DFT results

## ordered SrHf₀.₅Ti₀.₅O₃ in P4/mmm, +2% uniaxial strain along [100]
DFT (PBEsol) results
hole conductivity effective mass (directional harmonic mean): 1.241 m_e
total energy per atom referenced to zero strain: 3.930 meV per atom
uniaxial normal stress (compression negative): 5.121 GPa

## HfSiC₂ in P3m1, -1.5% biaxial strain in the (11-20) plane
PBE+SOC results
remark: doubtful
hole conductivity effective mass (directional harmonic mean): 0.860 m_e

## thallium silver selenide (TlAg₃Se₂) in C2/m
LAK results
hole conductivity effective mass (directional harmonic mean): 0.427 m_e

## CuC5N3H4S in P21
optB88-vdW results
hole conductivity effective mass (directional harmonic mean): 1.264 m_e

## ordered Cd₀.₅Zn₀.₅S₀.₅Se₀.₅ in P3m1, +1.2% uniaxial strain along [0001]
DFT-LDA results
hole conductivity effective mass (directional harmonic mean): 0.197 m_e
total energy per atom referenced to zero strain: 0.940 meV per atom
uniaxial normal stress (compression negative): 1.150 GPa

## zirconium molybdenum oxide (ZrMoO₅) in Pm, +1% biaxial strain in the (010) plane, other dimensions held
revPBE results
hole conductivity effective mass (directional harmonic mean): 1.970 m_e
total energy per atom referenced to zero strain: 2.319 meV per atom
direction-averaged in-plane stress σ_ip (positive for tension): 2.505 GPa

## BaSrTi2O6 in Fm-3m, +1% uniaxial strain along [110]
DFT (r2SCAN) results
remark: doubtful
hole conductivity effective mass (directional harmonic mean): 1.180 m_e

## La2ScInO6 in P21/c, +3.38% shear strain between [010] and [001]
DFT (PBE) results
remark: doubtful
hole conductivity effective mass (directional harmonic mean): 1.605 m_e

## ordered Cd₀.₇₅Zn₀.₂₅Se in P3m1, +3% shear strain between [11-20] and [1-100]
DFT (PBE) results
hole conductivity effective mass (directional harmonic mean): 0.179 m_e
total energy per atom referenced to zero strain: 1.212 meV per atom
shear stress σ_s: 0.457 GPa

## Ag₃ScF₂Cl₄ in I4/mmm, on the lattice of Na3ScF2Cl4
DFT (r2SCAN) results
hole conductivity effective mass (directional harmonic mean): 2.404 m_e

## MgTe3 in P-421m
DFT-LDA results
remark: doubtful
hole conductivity effective mass (directional harmonic mean): 0.310 m_e

## cerussite (lead(II) carbonate) in Pnma
DFT (PBE) results
remark: doubtful
hole conductivity effective mass (directional harmonic mean): 3.120 m_e

## lithium silver chloride (LiAgCl₂) in P4/mmm
DFT (PBEsol) results
hole conductivity effective mass (directional harmonic mean): 0.578 m_e
shear modulus (VRH average): 13.26 GPa
Young's modulus (Voigt–Reuss–Hill average): 36.40 GPa
C11: 64.54 GPa
C12: 42.85 GPa

## gallium aluminum nitride (GaAl₂N₃) in P6₃mc
PBE+D4 results
hole conductivity effective mass (directional harmonic mean): 0.794 m_e

## KTlCl2 in P-3m1
DFT (r2SCAN) results
hole conductivity effective mass (directional harmonic mean): 1.312 m_e
shear modulus (VRH average): 7.90 GPa
Young's modulus (Voigt–Reuss–Hill average): 21.02 GPa
C11: 25.80 GPa
C12: 16.58 GPa

## K2PtC2 in P-3m1
PW91+SOC results
remark: doubtful
hole conductivity effective mass (directional harmonic mean): 0.476 m_e

## SrPbSc4O8 in Amm2
DFT (r2SCAN) results
hole conductivity effective mass (directional harmonic mean): 1.753 m_e

## WMo3S8 in P-6m2, +1.5% uniaxial strain along [11-20], other dimensions held
GFN1-xTB (tight binding) results
hole conductivity effective mass (directional harmonic mean): 0.996 m_e

## cadmium mercury sulfide (Cd₂HgS₃) in P3m1, +2% biaxial strain in the (0001) plane, other dimensions held
DFT (r2SCAN) results
hole conductivity effective mass (directional harmonic mean): 0.175 m_e

## ordered Ge₀.₁₂₅Si₀.₈₇₅C in Pm
GFN1-xTB (tight binding) results
hole conductivity effective mass (directional harmonic mean): 1.033 m_e

## ordered WS₀.₂₅Se₁.₇₅ in P3m1
DFT (r2SCAN) results
hole conductivity effective mass (directional harmonic mean): 0.901 m_e

## indium scandium oxide (InScO₃) in R32
WC results
remark: doubtful
hole conductivity effective mass (directional harmonic mean): 1.462 m_e

## ordered Na₀.₅Li₀.₅TaO₃ in R3
DFT (PBEsol) results
hole conductivity effective mass (directional harmonic mean): 2.422 m_e

## β-Y2Si2O7 in C2/m, +3% biaxial strain in the (001) plane
DFT (PBEsol) results
hole conductivity effective mass (directional harmonic mean): 2.021 m_e
total energy per atom referenced to zero strain: 14.24 meV per atom
direction-averaged in-plane stress σ_ip (positive for tension): 5.839 GPa

## GeZrTi₂O₈ in Imm2, on the lattice of HfZrTi2O8
DFT (PBEsol) results
hole conductivity effective mass (directional harmonic mean): 2.317 m_e

## Sc₅BN₆ in P3m1
rev-vdW-DF2 results
remark: doubtful
hole conductivity effective mass (directional harmonic mean): 2.984 m_e

## LaTa3O9 in C2/m
DFT (r2SCAN) results
remark: doubtful
hole conductivity effective mass (directional harmonic mean): 1.647 m_e

## ordered Cd₀.₅Zn₀.₅S in Ima2, -4.5% biaxial strain in the (100) plane
DFT (r2SCAN) results
hole conductivity effective mass (directional harmonic mean): 0.453 m_e
total energy per atom referenced to zero strain: 31.66 meV per atom
direction-averaged in-plane stress σ_ip (positive for tension): -4.757 GPa

## aluminium antimonide (AlSb), -1.2% biaxial strain in the (111) plane
PBE+D3(BJ) results
hole conductivity effective mass (directional harmonic mean): 0.188 m_e
total energy per atom referenced to zero strain: 3.192 meV per atom
direction-averaged in-plane stress σ_ip (positive for tension): -1.482 GPa
experiment: unstrained AlSb (F-43m): hole mass 0.4 m_e (mean value)

## ordered Hf₀.₇₅Zr₀.₂₅O₂ in Amm2, +1.6% uniaxial strain along [100]
DFT (PBEsol) results
remark: doubtful
hole conductivity effective mass (directional harmonic mean): 1.153 m_e

## ordered W₀.₅Mo₀.₅SeTe in P6̄m2
rev-vdW-DF2 results
hole conductivity effective mass (directional harmonic mean): 0.627 m_e
shear modulus (VRH average): 35.01 GPa
Young's modulus (Voigt–Reuss–Hill average): 83.67 GPa
C11: 157.3 GPa
C12: 32.46 GPa

## Al₃As₂Sb in P3m1, +0.5% biaxial strain in the (0001) plane
DFT (r2SCAN) results
hole conductivity effective mass (directional harmonic mean): 0.300 m_e
total energy per atom referenced to zero strain: 0.590 meV per atom
direction-averaged in-plane stress σ_ip (positive for tension): 0.758 GPa